DFT results

Formula; Case; Method; Remark; Result
amorphous HfO2 with 6.7×10¹⁴ OH/cm²; reaction O-H* + HfCp2Me2 → O-Hf(C5H5)2Me* + CH4 (HfCp2Me2 = bis(cyclopentadienyl)dimethylhafnium), supercell area of 1.19 nm²; r2SCAN+rVV10; "this method missed its lab check on barriers; one patch of a glass that a learned potential made"; "energy barrier with respect to the adsorbed state 0.78 eV; transition-state level, with the zero of energy at the separated reactants -0.43 eV"
otherwise saturated H/Si(110) surface; reaction CH3* + H* → CH4(g) (recombinative desorption) at two top atoms that surface each other across a trough (Si-CH3 and Ge-H), simulation cell of area 1.25 nm²; HSE06-D3(BJ)//r2SCAN+rVV10; r2SCAN+rVV10 missed its lab check on barriers; "activation barrier (from the start of the path) 2.65 eV; reverse activation energy relative to the adsorbed products 0.98 eV"
amorphous Al2O3 with 7.2 OH per nm²; reaction O-H* + HfCpCl3 → O-Hf(C5H5)Cl2* + HCl (HfCpCl3 = trichloro(cyclopentadienyl)hafnium), 1.11 nm² cell; optB88-vdW//r2SCAN+rVV10; "r2SCAN+rVV10 missed its lab check on barriers; a higher saddle may lie on the way; a lower path may exist; includes a surface proton's move; one patch of a glass that a learned potential made; other bonds change too; the slab has a lower form"; energy barrier with respect to the adsorbed state 0.86 eV
α-cristobalite SiO2(101) surface with a single-silanol density of 4.9 nm⁻²; "reaction O-GaEt2* → O-GaHEt* + CH2=CH2 (β-hydride elimination; following O-H* + GaEt3 → O-GaEt2* + C2H6; the grafted Ga is bonded to one O and one OH of the surface), surface supercell of 1.63 nm²"; r2SCAN+rVV10; not checked against measurements; "activation energy 2.03 eV; reverse activation energy from the adsorbed products 0.69 eV"
clean Ge(001)-(2×1) surface; "reaction Al (second layer) + Ge (top layer) → Al (top layer) + Ge (second layer) (direct exchange between the top two layers; the two bonded atoms swap places directly, with no adatom or vacancy to help), surface supercell of 2.56 nm²"; HSE06-D3(BJ)//r2SCAN+rVV10; "not checked against measurements; its electronic state is in doubt"; "activation energy 1.47 eV; activation energy for the back reaction 1.85 eV"
stepped 4H-SiC(0001) surface with bilayer steps, H-terminated except at the reaction site; "reaction NH2* → NH* + H* (decomposition of an adsorbed fragment; the group's H moves to a surface C atom that is two bonds from its site) at two neighbouring atoms of a step's edge (C-NH2 and bare C), surface supercell of 2.62 nm²"; HSE06-D3(BJ)//r2SCAN+rVV10 with a CCSD(T) cluster correction; "r2SCAN+rVV10 missed its lab check on barriers; the reference surface relaxed to a lower form"; "activation energy 1.47 eV; activation energy for the back reaction 1.80 eV"
amorphous Ta2O5 with 4.7×10¹⁴ OH/cm²; reaction MoOCl4 → MoOCl3* + Cl* (with one of the surface's O pulled off it and onto the Mo), supercell area of 1.27 nm²; optB88-vdW//r2SCAN+rVV10; "r2SCAN+rVV10 missed its lab check on barriers; a lower path may exist; includes a surface proton's move; one patch of a glass that a learned potential made; the slab has a lower form"; energy barrier with respect to the adsorbed state 0.40 eV
amorphous Si3N4 with 4.3 NH2 and 4.3 NH per nm²; "reaction N-H* + Hf(MeCp)2Me2 → N-Hf(MeCp)2Me* + CH4 (Hf(MeCp)2Me2 = dimethylbis(methylcyclopentadienyl)hafnium) at a full inhibitor layer of acetic acid (bound by AcOH + NH2* → C2H3O2* + NH3; 4.3 per nm²), less one molecule per cell,, 1.16 nm² cell"; rev-vdW-DF2//r2SCAN+rVV10; "not checked against measurements; crowded by its periodic images; its edge-sharing tetrahedra may be unusually reactive; one patch of a glass that a learned potential made; the slab has a lower form"; energy barrier with respect to the adsorbed state 1.87 eV
Si(111), with one H on each top Si atom; etch step (*Si)3SiH + H2O(g) → (*Si)3Si(OH) + H2(g) (H2O replacing H), 1.15 nm² cell; ωB97M-V//r2SCAN+rVV10 with a CCSD(T) cluster correction; r2SCAN+rVV10 missed its lab check on barriers; "reaction barrier with respect to the adsorbed reactant 1.79 eV; relative energy of the transition state, with the separated reactants as zero 1.69 eV; reverse activation energy from the adsorbed products 2.26 eV; effective barrier including desorption, defined as the largest rise from any state to a later state 1.79 eV"
w-CoO(0001) with a bridging OH density of 5.7 × 10¹⁴ cm⁻² (Co native oxide model); "reaction Ru(dmbd)(CO)3 → C9H9O3Ru* + H* (by C-H scission; Ru(dmbd)(CO)3 = tricarbonyl(2,3-dimethylbutadiene)ruthenium), supercell area of 1.40 nm²"; optB88-vdW//r2SCAN+rVV10; "r2SCAN+rVV10 missed its lab check on barriers; a lower path may exist; this method nearly closes the oxide's gap"; "energy barrier with respect to the adsorbed state 1.03 eV; transition-state level, with the zero of energy at the separated reactants 0.27 eV"
Ge(111) with a single hydrogen atom chemisorbed on each first-layer germanium atom; etch step (*Ge)SiI3 + HF(g) + H2O(g) → *GeH + H2O(g) + SiI3F(g) (HF breaking the last Si-Ge back bond, with H2O as the proton's relay), in-plane cell area of 1.25 nm²; RPBE//r2SCAN+rVV10; "r2SCAN+rVV10 missed its lab check on barriers; a higher saddle may lie on the way; the saddle covers only part of the step"; "reaction barrier measured from the adsorbed initial state 1.65 eV; transition-state energy minus the sum of the isolated reactant energies 1.38 eV; reverse activation energy relative to the adsorbed products 2.36 eV"
clean (001) surface of C54-TiSi2; "reaction Ru(cymene)(chd) → C16H21Ru* + H* (by C-H scission; Ru(cymene)(chd) = (1,3-cyclohexadiene)(p-cymene)ruthenium), supercell area of 1.57 nm²"; RPBE//r2SCAN+rVV10; "r2SCAN+rVV10 missed its lab check on barriers; a higher saddle may lie on the way; the adsorbed molecule has a nearly broken bond; the slab has a lower form"; energy barrier with respect to the adsorbed state 0.33 eV
zinc-blende ZnS(110), with one H2S for each top Zn, a third of them split into SH and H; etch step *Zn + *SH + HBr(g) → *Zn-Br + H2S(g) (HBr turning SH into H2S), cell area 1.22 nm²; r2SCAN+rVV10; "not checked against measurements; a barrierless path may exist; the reference surface relaxed to a lower form; the saddle covers only part of the step"; "Ea from an intermediate 0.39 eV; relative energy of the transition state, with the separated reactants as zero -0.12 eV"
amorphous InGaZnO4 with no adsorbates or capping groups; "etch step *ZnCl + HCl(g) → *ZnCl-Cl + H (on 1 O) (HCl splitting its H-Cl bond; once the site has reacted with 1 HCl), at a site with one Zn that starts bonded to O at 1.96, O at 1.97, O at 2.05 and Cl at 2.30 Å, 1.16 nm² cell"; HSE06-D3(BJ)//r2SCAN+rVV10; "not checked against measurements; a barrierless path may exist; one patch of a glass that a learned potential made; the reference surface relaxed to a lower form"; "reaction barrier measured from the adsorbed initial state 0.12 eV; transition-state energy minus the sum of the isolated reactant energies -0.31 eV; energy barrier for the reverse reaction 0.67 eV"
bare W(110) surface; "reaction [C2H5O]* + HfCp(NMe2)3 → NMe2* + [C2H5O]Hf(C5H5)(NMe2)2 (HfCp(NMe2)3 = (cyclopentadienyl)tris(dimethylamido)hafnium) at a full inhibitor layer of ethanol (bound by EtOH → C2H5O* + ½ H2; 6.7 per nm²), less one molecule per cell,, supercell area of 1.48 nm²"; optB88-vdW//r2SCAN+rVV10; "not checked against measurements; a structure isn't fully relaxed; from a constrained structure, not a true saddle; its electronic state is in doubt; the reference layer relaxed to a lower form"; energy barrier with respect to the adsorbed state 4.38 eV
TiN(111), with a full layer of O in the places of the next N, and H on one O in three, carrying the product of Mo(CO)6 → Mo(CO)5* + CO; reaction Mo(CO)5* + H2 → MoH(CO)5* + H* (with that H on an atom that held the fragment), supercell area of 0.93 nm²; rev-vdW-DF2//r2SCAN+rVV10; "not checked against measurements; the precursor's own reaction is doubtful; the saddle may be that of another motion"; "energy barrier with respect to the adsorbed state 0.81 eV; transition-state level, with the zero of energy at the separated reactants 0.70 eV"
bare Ir(111) surface; "reaction OH* → O* + H* (ligand's decomposition on a metal; following H2O → OH* + H), surface supercell of 1.02 nm²"; rev-vdW-DF2//r2SCAN+rVV10; -; "activation energy 0.92 eV; activation energy for the back reaction 1.14 eV"
bare Ru(0001) surface; "reaction Hf(OtBu)4 → C16H35HfO4* + H* (by C-H scission; Hf(OtBu)4 = tetrakis(tert-butoxo)hafnium), supercell area of 1.57 nm²"; optB88-vdW//r2SCAN+rVV10; r2SCAN+rVV10 missed its lab check on barriers; "energy barrier with respect to the adsorbed state 0.66 eV; transition-state level, with the zero of energy at the separated reactants -1.72 eV"
amorphous Si52N56H16 (a model of Si-rich SiN:H at 13 at.% H concentration); reaction Si-N + NH3 → Si-NH2 + H-N of one molecule with one Si-N bond, avg. over 3 typical bond sites; r2SCAN+rVV10; "barely checked against measurements; the glass is a bond-switching model; probably about 0.2 eV too low, to judge by coupled cluster on molecules; many such bonds gave no path; at some sites the attacked bond doesn't fully break; at some sites a higher saddle may lie on the way; at some sites it includes the molecule's move from another atom, where it may react more easily"; barrier to reaction from the molecule's energetically most favourable state beside the bond 2.70 eV
amorphous Si28B24N54C8H10 cell representing SiBCN with 8 at.% H; reaction B-N + HF → B-F + H-N of one molecule with one B-N bond, at a 1.46 Å scissile bond chosen as representative, where the attacked boron has 3 N ligands and the leaving nitrogen binds 1 B and 2 Si at 81° and 83° to the bond; r2SCAN+rVV10; "barely checked against measurements; the glass is a bond-switching model; this glass's gap and easiest reactions may be those of defects; probably about 0.2 eV too low, to judge by coupled cluster on molecules; the highest of 2 saddles; next to no barrier is left with zero-point energy; a higher saddle may lie on the way"; barrier to reaction from the molecule's energetically most favourable state beside the bond 0.03 eV